Calculated properties

formula, case, method, remark, result
isolated neutral As–Tc diatomic system, "zero of energy at infinitely separated atoms, lowest electronic state obtained", scalar-relativistic MP2, not checked against measurements, pair potential V(r) at r = 1 Å 159.8 eV; pair potential V(r) at r = 1.1 Å 101.4 eV; pair potential V(r) at r = 1.3 Å 39.28 eV; pair potential V(r) at r = 1.4 Å 23.87 eV; pair potential V(r) at r = 1.5 Å 13.41 eV; pair potential V(r) at r = 1.6 Å 6.745 eV
isolated neutral Be–As diatomic system, "zero of energy at infinitely separated atoms, lowest electronic state obtained", scalar-relativistic MP2, not checked against measurements, pair potential V(r) at r = 0.1 Å 9244.6 eV; pair potential V(r) at r = 0.125 Å 6417.4 eV; pair potential V(r) at r = 0.15 Å 4645.4 eV; pair potential V(r) at r = 0.2 Å 2640.5 eV; pair potential V(r) at r = 0.25 Å 1637.9 eV; pair potential V(r) at r = 0.3 Å 1093.9 eV